| formula | space group | case | functional | remark | result |
|---|---|---|---|---|---|
| gas-phase reaction Ru(chd)(CO)3 → Ru(CO)3 + chd | - | chd: 1,3-cyclohexadiene | PBE0-D3(BJ) | - | closest Ru···C distance to the leaving ligand in the undissociated reactant 2.178 Å; longest Ru-C bond length to the leaving ligand in the reactant 2.203 Å; summed Wiberg-Mayer bond order to the departing ligand 1.49; q_Bader(leaving ligand) in the reactant -0.25 e; electronic dissociation energy to frozen fragments 530 kJ/mol |
| InGaZnO4 (amorphous) | - | Ga atom (bonded to 5 O; 3.48 Å from the defect) at an O vacancy holding two H (charge 0; as two H on metals; the missing O was bonded to 1 Ga and 2 Zn; nearest metals Zn at 1.5 Å, Zn at 2.7 Å, Zn at 2.8 Å, Zn at 3.5 Å and Ga at 3.5 Å) | LAK on r²SCAN geometries | such values missed their lab check; a learned potential made the glass; the structure isn't a minimum in HSE06; includes a lasting rearrangement of the glass | C_Q(⁷¹Ga) -13.3 MHz |
| Hf0.5Zr0.5O2 in the polar orthorhombic Pca2_1 structure with Al replacing 6.25% and Sc replacing 6.25% of the cations, charge-balanced by vacancies on 3.12% of the O sites | - | zero external stress, single Hf14Zr14Al2Sc2O62 SQS cell, concerted ferroelectric switching via tetragonal geometry | r²SCAN+rVV10 | a more distorted form of the stress-free polar phase is lower | average anion displacement during polarization switching, measured against the cations 0.473 Å; effective charge of an anion over its travel -1.96 e |
| outward diffusion of O at the Si-terminated CoSi2(111) surface | - | 2.0 O atoms/nm², from its most stable site 2.58 to 5.16 Å deep to that up to 2.58 Å deep | BEEF-vdW + harmonic transition-state theory on rescaled rev-vdW-DF2 geometries and vibrations | not checked against measurements; the thin clean slab is slightly more stable with its upper planes slid | base-10 logarithm of the rate constant in s⁻¹ at 200 °C 3.4; base-10 logarithm of the rate constant in s⁻¹ at 300 °C 5.0; base-10 logarithm of the rate constant in s⁻¹ at 400 °C 6.2 |
| initially bare amorphous HfO2 surface after substitution of 2 Cl for each of 0.8 O atoms per nm² | - | cell area 1.20 nm² | r²SCAN+rVV10 | one patch of a glass that a learned potential made | broken back-bond count per simulation cell 0.0 |
| Si | Fd-3m, no. 227 | periodically ordered alloy containing 1 B_Si per 8 Si lattice sites, P-43m Si7B cell, zero net charge, (111)[11-2] shear deformation with all other strains free to relax | r²SCAN | - | strain energy at 38.5% shear strain 300.5 meV atom⁻¹ |
| TiAl3 | I4/mmm, no. 139 | Cl bound to the Al vacancy, most stable of the nonequivalent Al vacancy sites | PBEsol on rescaled r²SCAN geometries | not checked against measurements | log₁₀ cv for 50% Cl trapping at 100 °C (cv in vacancies per host atom) -65.7; log₁₀ cv for 50% Cl trapping at 400 °C (cv in vacancies per host atom) -36.6; log₁₀ cv for 50% Cl trapping at 800 °C (cv in vacancies per host atom) -23.2 |
| NH2OH + Ga(OH)2(OGa(OH)2(H2O))(H2O) → Ga(OH)2(ONH2)(H2O) + Ga(OH)3(H2O) in aqueous solution | - | undissociated solutes at 1 mol L⁻¹ in pure water, no explicit solvent molecules | DLPNO-CCSD(T)/CBS//B3LYP-D4 plus ωB97M-V/SMD solvation | checked against only a few measurements | free energy of reaction ΔGr (T = 25 °C) 13.1 kJ/mol |
| gaseous n-C4H10⁺ | - | doublet, cation of: butane | ωB97X-D3(BJ) | - | Hirshfeld group charge of each CH3 0.22 e; Hirshfeld group charge of each CH2 0.28 e; integrated spin density per CH3 group (Hirshfeld partitioning) 0.14; integrated spin density per CH2 group (Hirshfeld partitioning) 0.36 |
| aqueous Si(OSiH3)2(NH2)-NHSiH3 + HF reaction (Si–N cleavage, silicon oxynitride cluster model) | - | 3 additional explicit H₂O, etchant at 1 mol L⁻¹, associative reaction path | ωB97M-V/C-PCM//B3LYP-D4 | this method missed its lab check; the change with temperature is unreliable; probably overstates the barrier, as another protonated group would leave first; ωB97M-V's Si-N barriers are far below those from measured etch rates | lg(k/s⁻¹) per bond from Eyring theory at 80 °C and c(etchant) = 1 mol/L 4.9 |
| reaction cyclo[C(CH3)N(CH3)SiN(CH3)]* → SiN(C(CH3)(NCH3))(CH3)* on Ru(10-11) | - | - | RPBE//rev-vdW-DF2 | - | forward activation barrier from the adsorbed reactant 0.16 eV |
| Mo(110) with half a monolayer of O adsorbed at three-fold hollows in a (2×1) pattern | - | surface Mo atom (bonded to 2 O and 10 Mo, and to Ru of the adsorbate; 1.1 Å below the adsorbate-free surface's top heavy atom) beside intact adsorbed (benzene)(1,3-cyclohexadiene)ruthenium, coverage 0.89 × 10¹⁴ cm⁻² | r²SCAN ΔSCF on r²SCAN+rVV10 geometries | its lab check passed, but had no case like this; partly dissociated, with a bond stretched by over 18%; at best metastable, as a reacted form is lower | EB(Mo 3d5/2) (EF = 0, calibrated to one experimental line) 228.16 eV; Mo 3d5/2 chemical shift referenced to the substrate's own Mo 3d5/2 line 0.27 eV; initial-state contribution to the Mo 3d5/2 core-level shift relative to the substrate peak 0.26 eV; final-state contribution to the Mo 3d5/2 core-level shift relative to the substrate peak 0.01 eV |
| L12 Al3Sc | Pm-3m | averaged over orientations, single crystal with fully diffuse surfaces | PBEsol + a Boltzmann size-effect model | not checked against measurements; its bulk resistivity comes from a calculation that missed its lab check | ρ_film (5 nm, 295 K) 17.6 μΩ cm; ρ_film (10 nm, 295 K) 12.3 μΩ cm; ρ_film (20 nm, 295 K) 9.31 μΩ cm; ρ_film (50 nm, 295 K) 7.38 μΩ cm |
| amorphous indium gallium oxide with an atomic In:Ga ratio of 3:1 | - | Ga atom (bonded to 5 O; to 4 O without the defect; 3.87 Å from the defect) at interstitial H (charge -1; as H on metal; nearest metals In at 1.8 Å, In at 1.9 Å, Ga at 2.8 Å, Ga at 3.0 Å and Ga at 3.7 Å) | HSE06 on r²SCAN geometries | such values missed their lab check; a learned potential made the glass; usually not the lowest form at this charge | C_Q(⁷¹Ga) -18.2 MHz |
| amorphous SiO2 with 4.1 F per nm² | - | etch step (*O)2SiF2 + HF(g) + HF(g) → (*O)SiF3 + *OH + HF(g) (HF breaking the Si-O back bond, with a second HF as the proton's relay), at the Si that starts bonded to F at 1.56, F at 1.58, O at 1.60 and O at 1.61 Å, whose 1.61 Å bond breaks, 1.45 nm² cell | transition-state theory on HSE06-D3(BJ)//r²SCAN+rVV10 | r2SCAN+rVV10 missed its lab check on barriers; a lower adsorbed state, with the proton already passed, may exist; one patch of a glass that a learned potential made; one site of one small amorphous model; the surface is metastable, as it has a lower form | log base 10 of the per-second reaction rate constant of the adsorbed species at 25 °C 0.5; log base 10 of the per-second reaction rate constant of the adsorbed species at 250 °C 5.2; log base 10 of the per-second reaction rate constant of the adsorbed species at 600 °C 7.7 |
| unsupported (110) nanosheet of 12 cation layers taken from cubic rock-salt AlN (Fm-3m) | - | pristine surface | LDA on r²SCAN+rVV10 geometries | not checked against measurements | γ_surf (mean of both faces) 3.59 J m-2; energy relative to bulk wurtzite (P63mc) 617.1 meV per cation; energy of the crystal that it was cut from relative to the bulk wurtzite (P63mc) phase 188.1 meV per cation; magnitude of the vacuum-level step across the film 0.00 eV |
| WC | P-6m2, no. 187 | H interstitial, H absorbed from H2 gas into its preferred site, coordinated to 3 W and 6 C | r²SCAN | not checked against measurements | heat of solution without zero-point correction 0.60 eV; E_sol (with ZPE) 0.75 eV |
| gas-phase reaction Cu(dmap)2 + H2O → Cu(OH)(dmap) + Hdmap | - | dmap: 1-dimethylamino-2-propoxo | PBE0-D3(BJ) | - | magnitude of the imaginary frequency at the transition state 498 1/cm; dTS(O-H), breaking bond 1.279 Å; dTS(Cu-O), breaking bond 2.206 Å; O···H separation in the TS structure for the nascent bond 1.142 Å; Cu···O separation in the TS structure for the nascent bond 2.139 Å |
| a single Rh adatom on bare GaAs(110) | - | - | transition-state theory on PBEsol with r²SCAN+rVV10's prefactor | the same calculation in r2SCAN+rVV10 missed its lab check on barriers; it lies within the top layers, so is no ordinary adatom | surface-diffusion hop rate per path, lowest-barrier direction, 25 °C 1.7e-05 s⁻¹; surface-diffusion hop rate per path, lowest-barrier direction, 100 °C 0.047 s⁻¹; surface-diffusion hop rate per path, lowest-barrier direction, 250 °C 380 s⁻¹; surface-diffusion hop rate per path, lowest-barrier direction, 400 °C 57000 s⁻¹ |
| the gas-phase dissociative ionization e⁻ + AsH2(tBu) → AsH2⁺ + tBu + 2 e⁻ | - | - | CCSD(T)//ωB97X-D3(BJ) | not checked against measurements | thermodynamic threshold energy at 0 K 11.78 eV |
| theta-Al2O3 | - | Mg substituting for Al, lowest-energy structure taken separately for each charge | HSE | the supercell may bias an open shell's anisotropy; not checked against measurements | ε(+1/0) − E_VBM at ΔV/V = -1.5% (hydrostatic) 0.161 eV; ε(+1/0) − E_VBM at ΔV/V = +1.5% (hydrostatic) 0.207 eV; thermodynamic transition level ε(+1/0) relative to the valence band maximum under -2% biaxial strain in the (001) plane 0.161 eV; thermodynamic transition level ε(+1/0) relative to the valence band maximum under +2% biaxial strain in the (001) plane 0.210 eV; ε(+1/0) − E_VBM under [100] uniaxial stress at -1% strain 0.184 eV; ε(+1/0) − E_VBM under [100] uniaxial stress at +1% strain 0.185 eV |
| gas-phase formation of ZrHF3 and BH2F from ZrF4 and BH3 via ligand exchange | - | - | collision-limit rate theory on CCSD(T)//ωB97X-D3(BJ) | not checked against measurements; no saddle was found, and the real rate may be far lower | upper bound on log10 k_HPL at 100 °C (k in cm³/molecule/s) -18.4; upper bound on log10 k_HPL at 200 °C (k in cm³/molecule/s) -16.2; upper bound on log10 k_HPL at 300 °C (k in cm³/molecule/s) -14.7; upper bound on log10 k_HPL at 400 °C (k in cm³/molecule/s) -13.7 |
| bare (001) surface of C54-TiSi2 | - | surface Si atom (bonded to 3 Si and 2 Ti, and to O of the adsorbate; 0.6 Å above the adsorbate-free surface's top heavy atom) beside intact adsorbed RuO4, coverage 0.64 × 10¹⁴ cm⁻² | r²SCAN ΔSCF on r²SCAN+rVV10 geometries | its lab check passed, but had no case like this; the thin slab distorts; the surface is metastable, as it has a lower form; partly dissociated, with a bond stretched by over 18%; at best metastable, as a reacted form is lower; a bond of the surface opens | EB(Si 2p3/2) (EF = 0, calibrated to one experimental line) 99.89 eV; Si 2p3/2 chemical shift referenced to the substrate's own Si 2p3/2 line 0.92 eV; initial-state contribution to the Si 2p3/2 core-level shift relative to the substrate peak 0.79 eV; final-state contribution to the Si 2p3/2 core-level shift relative to the substrate peak 0.13 eV |
| CsCl-type RuSi | - | - | HSE | not checked against measurements | ρλ at constant λ 17.2 ×10⁻¹⁶ Ω m² |
| clean Ge(001)-(2×1) | - | reaction SiH4(g) → SiH3* + H* (dissociative adsorption) at neighbouring atoms of two dimers in one row (bare Ge and bare Ge), surface supercell of 2.56 nm² | HSE06-D3(BJ)//r²SCAN+rVV10 | r2SCAN+rVV10 missed its lab check on barriers; a lower path may exist | Ea from the adsorbed state 0.73 eV; ETS − E(separated reactants) 0.25 eV; backward reaction barrier 1.61 eV; overall reaction barrier, maximum energy rise from any state to a subsequent state 0.73 eV |
| subsurface N interstitial in W(110) | - | N: 1.8 at./nm², strongest-binding site 2.15–4.3 Å deep | RPBE on rescaled rev-vdW-DF2 geometries | the same calculation in rev-vdW-DF2 missed its lab check on pure metals | N absorption energy E_abs referenced to gas-phase NH3 − 3/2 H2 (negative values are exothermic) 2.55 eV; ΔE vs. N(ads) 3.30 eV |
| clean Cu(111) surface | - | C atom (bonded to 2 H, C and Al; one of 2 alike) of intact adsorbed AlEt3, coverage 1.14 × 10¹⁴ cm⁻² | r²SCAN+rVV10 | - | bond length d(C-H) 1.10 Å; C–C bond length 1.53 Å; bond length d(C-Al) 2.00 Å; height along the surface normal, measured from the adsorbate-free slab's topmost heavy atom 3.0 Å |
| reaction GaHI(g) + e⁻ → GaH(g) + I⁻(g) | - | - | CCSD(T)//ωB97X-D3(BJ) | not checked against measurements | thermodynamic threshold energy at 0 K -1.34 eV |
| H-transfer step from adsorbed CH2CCHC to the Ir(111) surface, CH2CCHC* → CHCCHC* + H* | - | - | harmonic transition-state theory on r²SCAN+rVV10//rev-vdW-DF2 | the same calculation in rev-vdW-DF2 missed its lab check on barriers | log10 of the forward rate constant in s⁻¹ at 200 °C 4.4; log10 of the forward rate constant in s⁻¹ at 300 °C 5.9; log10 of the forward rate constant in s⁻¹ at 400 °C 7.1; 300 °C reverse rate constant per site at unit coverages, log10(k/s⁻¹) 5.5 |
| otherwise H-covered Si(001)-2×1, with one C atom just under the site | - | reaction SiHCl3(g) → SiHCl2* + Cl* (dissociative adsorption) at the two atoms of one dimer (bare Si and bare Si), 2.36 nm² cell | transition-state theory on rev-vdW-DF2//r²SCAN+rVV10 | r2SCAN+rVV10 missed its lab check on barriers | log10[k(800 °C)/s⁻¹], starting from the adsorbed state 11.0; log10[k(1000 °C)/s⁻¹], starting from the adsorbed state 11.1 |
| interstitial Zn in organosilicate glass (SiCOH) with CH2 making up a quarter of the inter-silicon bridges | - | q = 0, average of the lowest-energy sites of the cells | r²SCAN | the glass is a bond-switching model | net Bader charge of Zn 0.86 e; total magnetization 0 μ_B |
| amorphous indium zinc oxide with an atomic In:Zn ratio of 1:1 | - | In atom (bonded to 6 O at 2.10 to 2.26 Å), melt-quench model no. 4, without defects | HSE06 on r²SCAN geometries | such values missed their lab check, which had only other elements; a learned potential made the glass | nuclear quadrupole interaction constant C_Q(¹¹⁵In) 145 MHz |